At the r2SCAN level, Al<sub>2</sub>La<sub>2</sub>Mg (P4/mbm) shows a plasma energy of 2.64 eV, a v<sub>F</sub>,rms of 2.80 ×10⁵ m/s, an electrical resistivity times electron MFP of 21.6 ×10⁻¹⁶ Ω m², a min. plasma freq. of 2.15 eV, a largest principal plasma frequency of 2.85 eV and a resistivity–mean free path product along the best axis of 18.5 ×10⁻¹⁶ Ω m².

At the r2SCAN level, HfZrIn2 (Cmmm) shows a plasma energy of 4.94 eV, a v<sub>F</sub>,rms of 6.07 ×10⁵ m/s, an electrical resistivity times electron MFP of 12.8 ×10⁻¹⁶ Ω m², a min. plasma freq. of 4.15 eV, a largest principal plasma frequency of 5.33 eV and a resistivity–mean free path product along the best axis of 11.3 ×10⁻¹⁶ Ω m².

According to r2SCAN, Co<sub>2</sub>HfZnZr (Imm2) has a plasma energy of 3.26 eV, a v<sub>F</sub>,rms of 3.46 ×10⁵ m/s, an electrical resistivity times electron MFP of 18.3 ×10⁻¹⁶ Ω m², a min. plasma freq. of 2.30 eV, a largest principal plasma frequency of 4.28 eV and a resistivity–mean free path product along the best axis of 11.9 ×10⁻¹⁶ Ω m².

According to r2SCAN, ZrCrSi (P4/nmm) has a plasma energy of 3.29 eV, a v<sub>F</sub>,rms of 4.34 ×10⁵ m/s, an electrical resistivity times electron MFP of 20.4 ×10⁻¹⁶ Ω m², a min. plasma freq. of 1.86 eV, a largest principal plasma frequency of 3.81 eV and a resistivity–mean free path product along the best axis of 15.5 ×10⁻¹⁶ Ω m².

According to r2SCAN, Ni<sub>2</sub>SiZr<sub>2</sub> (C2/c) has a plasma energy of 2.96 eV, a v<sub>F</sub>,rms of 2.51 ×10⁵ m/s, an electrical resistivity times electron MFP of 15.1 ×10⁻¹⁶ Ω m², a min. plasma freq. of 2.61 eV, a largest principal plasma frequency of 3.41 eV and a resistivity–mean free path product along the best axis of 12.1 ×10⁻¹⁶ Ω m².

At the r2SCAN level, Ag<sub>12</sub>Ba<sub>2</sub>In<sub>7</sub> (P-6) shows a plasma energy of 3.67 eV, a v<sub>F</sub>,rms of 6.34 ×10⁵ m/s, an electrical resistivity times electron MFP of 23.9 ×10⁻¹⁶ Ω m², a min. plasma freq. of 2.99 eV, a largest principal plasma frequency of 4.74 eV and a resistivity–mean free path product along the best axis of 14.2 ×10⁻¹⁶ Ω m².

At the r2SCAN level, Ga<sub>2</sub>Sc<sub>8</sub>Zn (C2/m) shows a plasma energy of 1.31 eV, a v<sub>F</sub>,rms of 1.48 ×10⁵ m/s, an electrical resistivity times electron MFP of 46.0 ×10⁻¹⁶ Ω m², a min. plasma freq. of 1.19 eV, a largest principal plasma frequency of 1.37 eV and a resistivity–mean free path product along the best axis of 41.7 ×10⁻¹⁶ Ω m².

At the r2SCAN level, Mn3Ni2Pt3 (Immm) shows a plasma energy of 2.98 eV, a v<sub>F</sub>,rms of 3.81 ×10⁵ m/s, an electrical resistivity times electron MFP of 22.8 ×10⁻¹⁶ Ω m², a min. plasma freq. of 1.92 eV, a largest principal plasma frequency of 3.75 eV and a resistivity–mean free path product along the best axis of 14.7 ×10⁻¹⁶ Ω m².

At the r2SCAN level, LaPdGa5 (P4/mmm) shows a plasma energy of 5.53 eV, a v<sub>F</sub>,rms of 7.78 ×10⁵ m/s, an electrical resistivity times electron MFP of 13.1 ×10⁻¹⁶ Ω m², a min. plasma freq. of 4.64 eV, a largest principal plasma frequency of 5.93 eV and a resistivity–mean free path product along the best axis of 11.7 ×10⁻¹⁶ Ω m².

According to r2SCAN, Y2Ni7 (R-3m) has a plasma energy of 2.85 eV, a v<sub>F</sub>,rms of 2.38 ×10⁵ m/s, an electrical resistivity times electron MFP of 16.1 ×10⁻¹⁶ Ω m², a min. plasma freq. of 2.31 eV, a largest principal plasma frequency of 3.09 eV and a resistivity–mean free path product along the best axis of 14.0 ×10⁻¹⁶ Ω m².

At the r2SCAN level, Ge<sub>2</sub>IrPt (Pmc2<sub>1</sub>) shows a plasma energy of 3.83 eV, a v<sub>F</sub>,rms of 7.97 ×10⁵ m/s, an electrical resistivity times electron MFP of 27.3 ×10⁻¹⁶ Ω m², a min. plasma freq. of 2.84 eV, a largest principal plasma frequency of 5.20 eV and a resistivity–mean free path product along the best axis of 14.6 ×10⁻¹⁶ Ω m².

According to r2SCAN, Ge<sub>2</sub>La<sub>3</sub>Ru (Pnma) has a plasma energy of 1.71 eV, a v<sub>F</sub>,rms of 2.30 ×10⁵ m/s, an electrical resistivity times electron MFP of 40.4 ×10⁻¹⁶ Ω m², a min. plasma freq. of 0.85 eV, a largest principal plasma frequency of 2.55 eV and a resistivity–mean free path product along the best axis of 18.6 ×10⁻¹⁶ Ω m².

According to r2SCAN, AuIn<sub>7</sub>Sr<sub>2</sub> (P4mm) has a plasma energy of 4.38 eV, a v<sub>F</sub>,rms of 9.21 ×10⁵ m/s, an electrical resistivity times electron MFP of 24.9 ×10⁻¹⁶ Ω m², a min. plasma freq. of 2.17 eV, a largest principal plasma frequency of 5.14 eV and a resistivity–mean free path product along the best axis of 18.5 ×10⁻¹⁶ Ω m².

According to r2SCAN, Nb<sub>3</sub>W<sub>13</sub> (Amm2) has a plasma energy of 6.33 eV, a v<sub>F</sub>,rms of 8.26 ×10⁵ m/s, an electrical resistivity times electron MFP of 11.5 ×10⁻¹⁶ Ω m², a min. plasma freq. of 6.30 eV, a largest principal plasma frequency of 6.34 eV and a resistivity–mean free path product along the best axis of 11.4 ×10⁻¹⁶ Ω m².

At the r2SCAN level, GaMg<sub>2</sub>Y<sub>3</sub> (P-3m1) shows a plasma energy of 2.91 eV, a v<sub>F</sub>,rms of 3.22 ×10⁵ m/s, an electrical resistivity times electron MFP of 19.9 ×10⁻¹⁶ Ω m², a min. plasma freq. of 2.86 eV, a largest principal plasma frequency of 2.94 eV and a resistivity–mean free path product along the best axis of 18.8 ×10⁻¹⁶ Ω m².

According to r2SCAN, FeGeZr2 (P21/m, no. 11) has a plasma energy of 1.87 eV, a v<sub>F</sub>,rms of 2.21 ×10⁵ m/s, an electrical resistivity times electron MFP of 33.8 ×10⁻¹⁶ Ω m², a min. plasma freq. of 1.46 eV, a largest principal plasma frequency of 2.28 eV and a resistivity–mean free path product along the best axis of 23.8 ×10⁻¹⁶ Ω m².

According to r2SCAN+rVV10, Ba<sub>2</sub>Rh (C2/m) has a plasma energy of 2.37 eV, a v<sub>F</sub>,rms of 3.56 ×10⁵ m/s, an electrical resistivity times electron MFP of 33.1 ×10⁻¹⁶ Ω m², a min. plasma freq. of 1.95 eV, a largest principal plasma frequency of 2.59 eV and a resistivity–mean free path product along the best axis of 27.6 ×10⁻¹⁶ Ω m².

At the r2SCAN+rVV10 level, BaBi<sub>2</sub>Sb (C2/m) shows a plasma energy of 4.48 eV, a v<sub>F</sub>,rms of 8.53 ×10⁵ m/s, an electrical resistivity times electron MFP of 22.1 ×10⁻¹⁶ Ω m², a min. plasma freq. of 1.85 eV, a largest principal plasma frequency of 5.78 eV and a resistivity–mean free path product along the best axis of 13.8 ×10⁻¹⁶ Ω m².

According to r2SCAN, AuIrLa<sub>3</sub> (Pnma) has a plasma energy of 1.94 eV, a v<sub>F</sub>,rms of 2.07 ×10⁵ m/s, an electrical resistivity times electron MFP of 29.2 ×10⁻¹⁶ Ω m², a min. plasma freq. of 1.69 eV, a largest principal plasma frequency of 2.18 eV and a resistivity–mean free path product along the best axis of 24.1 ×10⁻¹⁶ Ω m².

At the r2SCAN level, HfSc<sub>2</sub>Zn<sub>8</sub> (C2/m) shows a plasma energy of 3.75 eV, a v<sub>F</sub>,rms of 4.49 ×10⁵ m/s, an electrical resistivity times electron MFP of 16.9 ×10⁻¹⁶ Ω m², a min. plasma freq. of 3.01 eV, a largest principal plasma frequency of 4.32 eV and a resistivity–mean free path product along the best axis of 13.4 ×10⁻¹⁶ Ω m².

According to r2SCAN, AgAu<sub>2</sub>Y<sub>4</sub> (R-3m) has a plasma energy of 2.75 eV, a v<sub>F</sub>,rms of 2.99 ×10⁵ m/s, an electrical resistivity times electron MFP of 20.7 ×10⁻¹⁶ Ω m², a min. plasma freq. of 2.32 eV, a largest principal plasma frequency of 2.95 eV and a resistivity–mean free path product along the best axis of 18.4 ×10⁻¹⁶ Ω m².

At the r2SCAN level, Bi<sub>2</sub>LaRh<sub>2</sub> (P2<sub>1</sub>/m) shows a plasma energy of 3.46 eV, a v<sub>F</sub>,rms of 4.19 ×10⁵ m/s, an electrical resistivity times electron MFP of 18.3 ×10⁻¹⁶ Ω m², a min. plasma freq. of 2.57 eV, a largest principal plasma frequency of 3.90 eV and a resistivity–mean free path product along the best axis of 14.8 ×10⁻¹⁶ Ω m².

According to r2SCAN, La<sub>7</sub>NiPt<sub>4</sub> (Cm) has a plasma energy of 2.25 eV, a v<sub>F</sub>,rms of 2.63 ×10⁵ m/s, an electrical resistivity times electron MFP of 27.7 ×10⁻¹⁶ Ω m², a min. plasma freq. of 2.11 eV, a largest principal plasma frequency of 2.49 eV and a resistivity–mean free path product along the best axis of 23.8 ×10⁻¹⁶ Ω m².

At the r2SCAN level, Ge<sub>2</sub>Rh<sub>3</sub>Sc<sub>3</sub>Si (P-62m) shows a plasma energy of 4.17 eV, a v<sub>F</sub>,rms of 5.65 ×10⁵ m/s, an electrical resistivity times electron MFP of 17.4 ×10⁻¹⁶ Ω m², a min. plasma freq. of 1.49 eV, a largest principal plasma frequency of 6.91 eV and a resistivity–mean free path product along the best axis of 6.65 ×10⁻¹⁶ Ω m².

According to r2SCAN+rVV10, MnRhTe<sub>4</sub> (P2/m) has a plasma energy of 2.90 eV, a v<sub>F</sub>,rms of 4.91 ×10⁵ m/s, an electrical resistivity times electron MFP of 30.4 ×10⁻¹⁶ Ω m², a min. plasma freq. of 2.16 eV, a largest principal plasma frequency of 3.40 eV and a resistivity–mean free path product along the best axis of 22.3 ×10⁻¹⁶ Ω m².

At the r2SCAN level, Al<sub>6</sub>Cu<sub>6</sub>In (Immm) shows a plasma energy of 6.57 eV, a v<sub>F</sub>,rms of 8.27 ×10⁵ m/s, an electrical resistivity times electron MFP of 10.1 ×10⁻¹⁶ Ω m², a min. plasma freq. of 6.27 eV, a largest principal plasma frequency of 6.79 eV and a resistivity–mean free path product along the best axis of 9.45 ×10⁻¹⁶ Ω m².

According to r2SCAN, Ni15PdZn4 (P4/mmm) has a plasma energy of 4.11 eV, a v<sub>F</sub>,rms of 2.96 ×10⁵ m/s, an electrical resistivity times electron MFP of 11.6 ×10⁻¹⁶ Ω m², a min. plasma freq. of 3.71 eV, a largest principal plasma frequency of 4.29 eV and a resistivity–mean free path product along the best axis of 10.3 ×10⁻¹⁶ Ω m².

According to r2SCAN, CrVW (Cmcm) has a plasma energy of 5.81 eV, a v<sub>F</sub>,rms of 6.35 ×10⁵ m/s, an electrical resistivity times electron MFP of 9.79 ×10⁻¹⁶ Ω m², a min. plasma freq. of 5.15 eV, a largest principal plasma frequency of 6.13 eV and a resistivity–mean free path product along the best axis of 8.76 ×10⁻¹⁶ Ω m².

According to r2SCAN, Ni<sub>3</sub>Yb (R-3m) has a plasma energy of 2.68 eV, a v<sub>F</sub>,rms of 1.40 ×10⁵ m/s, an electrical resistivity times electron MFP of 14.8 ×10⁻¹⁶ Ω m², a min. plasma freq. of 2.28 eV, a largest principal plasma frequency of 2.85 eV and a resistivity–mean free path product along the best axis of 13.8 ×10⁻¹⁶ Ω m².

According to r2SCAN, AlCo<sub>6</sub>Ga<sub>5</sub> (Cmmm) has a plasma energy of 4.46 eV, a v<sub>F</sub>,rms of 5.38 ×10⁵ m/s, an electrical resistivity times electron MFP of 14.1 ×10⁻¹⁶ Ω m², a min. plasma freq. of 3.43 eV, a largest principal plasma frequency of 4.93 eV and a resistivity–mean free path product along the best axis of 11.3 ×10⁻¹⁶ Ω m².

According to r2SCAN+rVV10, Ag<sub>2</sub>BaBi<sub>2</sub> (P2<sub>1</sub>/m) has a plasma energy of 3.80 eV, a v<sub>F</sub>,rms of 6.42 ×10⁵ m/s, an electrical resistivity times electron MFP of 25.2 ×10⁻¹⁶ Ω m², a min. plasma freq. of 1.55 eV, a largest principal plasma frequency of 4.55 eV and a resistivity–mean free path product along the best axis of 18.1 ×10⁻¹⁶ Ω m².

According to r2SCAN, Ag<sub>7</sub>Y<sub>2</sub> (Cmcm) has a plasma energy of 3.36 eV, a v<sub>F</sub>,rms of 3.60 ×10⁵ m/s, an electrical resistivity times electron MFP of 17.8 ×10⁻¹⁶ Ω m², a min. plasma freq. of 2.80 eV, a largest principal plasma frequency of 3.76 eV and a resistivity–mean free path product along the best axis of 15.4 ×10⁻¹⁶ Ω m².